First-principles data

Formula	Space group	Method	Remark	Formation energy from the elements [eV per atom]
Ta$_2$FeSi$_2$	P4/mbm, tetragonal	DFT (PBEsol)	-	-0.5
Y$_3$Pt$_4$As$_4$	Immm, orthorhombic	PET-OMat-S (machine-learned potential)	-	-1.0
Na$_2$LiPSe$_4$	I-4, tetragonal	DFT (PBEsol)	-	-0.7
Zr2Ni2Cu	C2/c	DFT (PBEsol)	-	-0.4
CuCd$_2$InSe$_4$	Cm, monoclinic	hybrid DFT (HSE06)	doubtful: it includes the strain energy of another functional's geometry	-0.6
ScBiSeTe$_2$	R-3m, rhombohedral	rev-vdW-DF2	-	-0.8
Sc$_4$FeCo$_3$	P4/mmm, tetragonal	rMS-RPBEl	-	-0.2
ordered Sc$_2$S$_{0.5}$Se$_{2.5}$	C2/m, monoclinic	DFT (r2SCAN)	-	-1.9
Sr$_8$Ir$_4$CoPt$_3$	R3m, rhombohedral	SevenNet-0 (machine-learned potential)	-	-0.4
ZrRh	Cmmm, orthorhombic	DFT (r2SCAN)	-	-0.8
Ta$_2$CoAg	Pmm2, orthorhombic	SevenNet-l3i5 (machine-learned potential)	-	0.2
LiGeBiS$_3$	P3m1, trigonal	MS2	-	-0.6